At the r2SCAN level, a substitutional Cl impurity at the Se site (ClSe) in La6As3TeSe2 in P-1, No. 2 (1 in 6) shows a density of states within about 0.4 eV of the Fermi level of 0.436 states/eV per atom.
At the PBEsol level, a substitutional Al impurity at the Si site (AlSi) in BaScSi in P4/nmm, No. 129 (1 in 8) shows a density of states within about 0.4 eV of the Fermi level of 0.799 states/eV per atom.
According to OFR2, a neutral Si vacancy defect (VSi) (next to 8 Mo and 2 P) in Mo10Si5P in C2, No. 5 (32-atom cell) has a density of states within about 0.4 eV of the Fermi level of 0.685 states/eV per atom.
According to MS-PBEl, chromium (Cr) in Pm-3n, No. 223 has a density of states within about 0.4 eV of the Fermi level of 0.702 states/eV per atom.